monoclinic Cd<sub>4</sub>Hg<sub>3</sub>S<sub>5</sub>Se<sub>2</sub> in Cm by r²SCAN => calculated largest energy gap near the Fermi level 0.214 eV, calculated gap between the highest occupied and lowest unoccupied levels 0.214 eV
zincblende MgTe, Sn<sub>Te</sub>, sublattice concentration 1/27 by PBEsol+D3(BJ) => total magnetic moment per cell 2 μ_B, largest atomic spin magnetic moment 0.388 μ_B